Computed values

Fe2MgP2 (I4/mmm)
functional: DFT-r2SCAN
volume: 12.8 Å³ per atom